First-principles data

When Sc4Cu2AuZn (R-3m) is calculated with DFT (r2SCAN), the mean Bader basin volume (Sc) is 11.6 Å³, the mean Bader basin volume (Cu) is 22.2 Å³, the mean Bader basin volume (Au) is 29.9 Å³ and the mean Bader basin volume (Zn) is 23.2 Å³.
We ran DFT (r2SCAN) on Hf₅NbIn₂ (I4/mmm, no. 139) and found that its mean Bader basin volume (Hf) is 19.7 Å³, its mean Bader basin volume (Nb) is 23.0 Å³ and its mean Bader basin volume (In) is 25.6 Å³.